cubic indium oxide, P atom occupying an O lattice site (PO), charge +1, C1 symmetry, local vibrational mode: the only one, mainly a stretch of O-P by PBEsol at r2SCAN's lattice (remark: its lab check passed, but had no case like this) => harmonic vibrational wavenumber 731 cm⁻¹
H–Si(110) (one Si–H bond per surface Si), band of the antisymmetric Mo-O stretch of O bonded to Mo (one mode per cell) at the reacting site after the step Si-H* + MoO2Cl2 → Si-MoO2Cl* + HCl, in-plane cell area of 1.3 nm² by r2SCAN+rVV10 (remark: the product may have lower forms) => ω$_{harm}$ 976 cm⁻¹, ν̃_harm with H replaced by ²H 976 cm⁻¹
β-Ga2O3 in C2/m, C on O's site next to Mg on Ga's site, charge +2, at a 6-fold site of Ga and a 3-fold site of O, C1 symmetry, local vibrational mode: the 2nd highest of 2, mainly a stretch of O-C by PBEsol at r2SCAN's lattice (remark: its lab check passed, but had no case like this) => harmonic vibrational wavenumber 995 cm⁻¹
hydroxylated α-Al2O3(0001), with 15.3 bridging OH per nm², band of the bend of CH bonded to two C and Hf (mixed with the C-C stretch of CH bonded to two C; the 3rd highest in wavenumber of 8 such; one mode per cell) at the reacting site after the step O-H* + Hf(MeCp)2Me(OMe) → O-Hf(MeCp)2(OMe)* + CH4, 1.4 nm² cell by rev-vdW-DF2 (remark: such values missed their lab check in r2SCAN+rVV10; the product may have lower forms) => ω$_{harm}$ 1192 cm⁻¹
monoclinic hafnium oxide in P2$_1$/c, Nb–H defect pair (Nb$_{\mathrm{Hf}}$–H$_{\mathrm{i}}$), charge +1, C1 symmetry, local vibrational mode: the highest of 2, mainly a stretch of O-H by RPBE at r2SCAN's lattice => harmonic vibrational wavenumber 3364 cm⁻¹
a-Si$_3$N$_4$ with NH$_2$ and NH surface densities of 4.3 and 4.3 nm⁻², band of the rock of NH2 bonded to Si (the higher in wavenumber of 2 such; one mode per cell), in-plane cell area of 1.2 nm² by r2SCAN+rVV10 (remark: such values missed their lab check in r2SCAN+rVV10; one small patch, and a learned potential made the glass) => ω$_{harm}$ 946 cm⁻¹, ν̃_harm with H replaced by ²H 730 cm⁻¹
IGZO in P2/m, Si–vacancy defect pair (SiGa–VGa), Ga and Zn ordered in rows, charge -2, C1 symmetry, local vibrational mode: the 3rd highest of 4, mostly of atoms other than the defect's Si by HSE06 at r2SCAN's lattice (remark: its lab check passed, but had no case like this) => harmonic vibrational wavenumber 821 cm⁻¹
gaseous RhF(OH)⁺, triplet, cation of: fluoro(hydroxo)rhodium by ωB97X-D3(BJ) => harmonic vibrational frequency of mode 1 of 6 (ascending order) 179 cm⁻¹, harmonic vibrational frequency of mode 2 of 6 (ascending order) 199 cm⁻¹, harmonic vibrational frequency of mode 3 of 6 (ascending order) 614 cm⁻¹, harmonic vibrational frequency of mode 4 of 6 (ascending order) 773 cm⁻¹, harmonic vibrational frequency of mode 5 of 6 (ascending order) 825 cm⁻¹, harmonic vibrational frequency of mode 6 of 6 (ascending order) 3727 cm⁻¹
indium phosphide, N–O defect pair (NP–OP), charge 0, Cs symmetry, local vibrational mode: the 4th highest of 6 by DFT (r2SCAN) => harmonic vibrational wavenumber 397 cm⁻¹, harmonic wavenumber after ¹⁶O → ¹⁸O isotopic substitution of the defect's oxygen 376 cm⁻¹
gaseous SiClI2⁺, singlet, cation of: chlorodiiodosilyl radical by ωB97X-D3(BJ) => harmonic vibrational frequency of mode 1 of 6 (ascending order) 92 cm⁻¹, harmonic vibrational frequency of mode 2 of 6 (ascending order) 134 cm⁻¹, harmonic vibrational frequency of mode 3 of 6 (ascending order) 193 cm⁻¹, harmonic vibrational frequency of mode 4 of 6 (ascending order) 271 cm⁻¹, harmonic vibrational frequency of mode 5 of 6 (ascending order) 558 cm⁻¹, harmonic vibrational frequency of mode 6 of 6 (ascending order) 690 cm⁻¹
gallium nitride, H–N defect pair (H$_{\mathrm{i}}$–N$_{\mathrm{i}}$), charge 0, C1 symmetry, local vibrational mode: the 2nd highest of 8, a bend or wag of H across its bond to N by HSE06 at r2SCAN's lattice => harmonic vibrational wavenumber 1478 cm⁻¹
otherwise H-saturated 2×1 Si$_{0.25}$Ge$_{0.75}$(001) surface, band of the antisymmetric Ge-H stretch of GeH3 bonded to Si (4 modes per cell) at the reacting site after the step Ge2H6(g) → GeH3* + GeH3* (at the two atoms of one dimer (bare Si and bare Si)), in-plane cell area of 2.5 nm² by DFT (PBEsol) (remark: the product may have lower forms) => intensity-weighted harmonic frequency ΣI_iω_i/ΣI_i 2079 cm⁻¹
α-cristobalite SiO$_2$(101) surface with 4.9 single silanol groups per nm², band of the Si-O stretch of O bonded to Hf and Si (mixed with the Hf-O stretch of O bonded to Hf and Si; one mode per cell) at the reacting site before the step Hf-O-H* + SiCl4 → Hf-O-SiCl3* + HCl (earlier: HfCl4 binds at O-H and loses Cl as HCl, then H2O replaces the grafted group's Cl with OH, releasing HCl (three times)), in-plane cell area of 1.6 nm² by rev-vdW-DF2 (remark: such values missed their lab check in r2SCAN+rVV10) => ω$_{harm}$ 1020 cm⁻¹
gaseous Ir(N2)⁻, singlet, anion of: (dinitrogen)iridium by ωB97X-D3(BJ) (remark: a ground state's spin is unsure) => harmonic vibrational frequency of mode 1 of 4 (ascending order) 426 cm⁻¹, harmonic vibrational frequency of mode 2 of 4 (ascending order) 427 cm⁻¹, harmonic vibrational frequency of mode 3 of 4 (ascending order) 557 cm⁻¹, harmonic vibrational frequency of mode 4 of 4 (ascending order) 2127 cm⁻¹
2H-WS2 in P63/mmc, C on S's site next to interstitial H, 2H polytype, at the measured lattice, charge -1, C3v symmetry, local vibrational mode: the 3rd highest of 4 by RPBE => harmonic vibrational wavenumber 640 cm⁻¹
4H-SiC(11$\bar{2}$0) slab with H atoms on the remaining surface sites, band of the rock of SiH3 bonded to C (mixed with the motion of the slab's own bonds; the lower in wavenumber of 2 such; one mode per cell) at the reacting site after the step SiH4(g) → SiH3* + H* (at two bonded surface atoms (bare Si and bare C)), in-plane cell area of 1.1 nm² by rev-vdW-DF2 (remark: the product may have lower forms; less sure, as it couples to atoms that were held) => ω$_{harm}$ 582 cm⁻¹
AlN(10-10), with one OH on each top Al and one H on each top N, band of the bend of OH bonded to Al (mixed with the Al-O stretch of OH bonded to Al; 6 modes per cell), 0.9 nm² cell by rev-vdW-DF2 => intensity-weighted harmonic frequency ΣI_iω_i/ΣI_i 847 cm⁻¹
gaseous SiHClBr⁻, singlet, anion of: bromochlorosilyl radical by ωB97X-D3(BJ) => harmonic vibrational frequency of mode 1 of 6 (ascending order) 127 cm⁻¹, harmonic vibrational frequency of mode 2 of 6 (ascending order) 318 cm⁻¹, harmonic vibrational frequency of mode 3 of 6 (ascending order) 406 cm⁻¹, harmonic vibrational frequency of mode 4 of 6 (ascending order) 732 cm⁻¹, harmonic vibrational frequency of mode 5 of 6 (ascending order) 770 cm⁻¹, harmonic vibrational frequency of mode 6 of 6 (ascending order) 1991 cm⁻¹
clean W(110) surface, band of the in-plane vibration of H bonded to three W (mixed with the up-and-down vibration of H bonded to three W; the higher in wavenumber of 2 such; one mode per cell) at the reacting site before the step Cl* + H* → HCl (earlier: HCl dissociates at a bond to H), in-plane cell area of 1.1 nm² by DFT (PBEsol) (remark: such values missed their lab check in r2SCAN+rVV10) => ω$_{harm}$ 896 cm⁻¹
gaseous AlH2Br⁺, doublet, cation of: bromodihydridoaluminium by ωB97X-D3(BJ) => harmonic vibrational frequency of mode 1 of 6 (ascending order) 348 cm⁻¹, harmonic vibrational frequency of mode 2 of 6 (ascending order) 411 cm⁻¹, harmonic vibrational frequency of mode 3 of 6 (ascending order) 449 cm⁻¹, harmonic vibrational frequency of mode 4 of 6 (ascending order) 650 cm⁻¹, harmonic vibrational frequency of mode 5 of 6 (ascending order) 1489 cm⁻¹, harmonic vibrational frequency of mode 6 of 6 (ascending order) 2107 cm⁻¹
gaseous WO2⁺, doublet, cation of: tungsten dioxide by ωB97X-D3(BJ) => harmonic vibrational frequency of mode 1 of 3 (ascending order) 403 cm⁻¹, harmonic vibrational frequency of mode 2 of 3 (ascending order) 1082 cm⁻¹, harmonic vibrational frequency of mode 3 of 3 (ascending order) 1147 cm⁻¹
gaseous GeClI2, name: chlorodiiodogermyl radical by ωB97X-D3(BJ) => harmonic vibrational frequency of mode 1 of 6 (ascending order) 65 cm⁻¹, harmonic vibrational frequency of mode 2 of 6 (ascending order) 102 cm⁻¹, harmonic vibrational frequency of mode 3 of 6 (ascending order) 120 cm⁻¹, harmonic vibrational frequency of mode 4 of 6 (ascending order) 231 cm⁻¹, harmonic vibrational frequency of mode 5 of 6 (ascending order) 288 cm⁻¹, harmonic vibrational frequency of mode 6 of 6 (ascending order) 424 cm⁻¹
bare Ge(001) slab with the (2×1) reconstruction, band of the antisymmetric Si-H stretch of SiH3 bonded to Si (one mode per cell) at the reacting site after the step Si2H6(g) → Si2H5* + H* (at neighbouring atoms of two dimers in one row (bare Ge and bare Ge)), in-plane cell area of 2.6 nm² by rev-vdW-DF2 (remark: the product may have lower forms) => ω$_{harm}$ 2146 cm⁻¹
clean Ru(0001) surface, band of the antisymmetric N-H stretch of NH2 bonded to two Ru (one mode per cell) at the reacting site after the step NH3 → NH2* + H* (NH3 dissociates at a bond to H), in-plane cell area of 1.0 nm² by r2SCAN+rVV10 (remark: such values missed their lab check in r2SCAN+rVV10; the product may have lower forms) => ω$_{harm}$ 3493 cm⁻¹, anharmonic vibrational frequency in the Morse approximation 3325 cm⁻¹, ν̃_harm with H replaced by ²H 2575 cm⁻¹